{"formula": "monoclinic ordered K₀.₄Li₀.₆I", "sg": "No. 12", "xc": "PBEsol", "compression modulus [GPa]": 14}
{"formula": "tetragonal NbW", "sg": "No. 131", "case": "on the lattice of WMo", "xc": "PBEsol", "density of states N(E) averaged over approximately E_F ± 0.2 eV [states/eV per atom]": 0.903}
{"formula": "tetragonal InTi₂ZrC", "sg": "No. 123", "xc": "r2SCAN", "bulk resistivity × MFP, c direction [10⁻¹⁶ Ω m²]": 13.46}
{"formula": "HgZnCdSe3", "sg": "Cc", "case": "-2% uniaxial strain along [010]", "xc": "HSE06", "volume per atom [Å3/atom]": 26.8}